DFT results

* amorphous-phase SiO2, reaction Si-O + H2S → Si-SH + H-O of one molecule with one Si-O bond, lowest identified by screening such bonds: rev-vdW-DF2 on r2SCAN+rVV10 geometries (remark: barely checked against measurements; a learned potential made the glass; probably about 0.2 eV too low, to judge by coupled cluster on molecules) transition state energy E_TS (referenced to the free gas and pristine glass) 0.95 eV
* amorphous Si3N4 with 4.3 NH2 and 4.3 NH per nm², reaction N-H* + SiCl4 → N-SiCl3* + HCl, 1.16 nm² cell: ωB97M-V//r2SCAN+rVV10 (remark: r2SCAN+rVV10 missed its lab check on barriers; its edge-sharing tetrahedra may be unusually reactive; one patch of a glass that a learned potential made; the slab has a lower form) saddle-point energy relative to the isolated reactants -0.36 eV
* bare Ru(0001) surface, reaction [C6H5N]H* + Ta(NtBu)(NMe2)3 → [C6H5N]Ta(NtBu)(NMe2)2* + HNMe2 (Ta(NtBu)(NMe2)3 = (tert-butylimido)tris(dimethylamido)tantalum) at a full inhibitor layer of aniline (bound by aniline → C6H6N* + ½ H2; 1.9 per nm²), supercell area of 1.57 nm²: rev-vdW-DF2//r2SCAN+rVV10 (remark: not checked against measurements) saddle-point energy relative to the isolated reactants -0.11 eV, ΔE‡ (from the adsorbed state) 0.83 eV, ΔE_r for forming the adsorbed products from the non-interacting reactants -0.86 eV, overall reaction energy, separated reactants to separated products -0.72 eV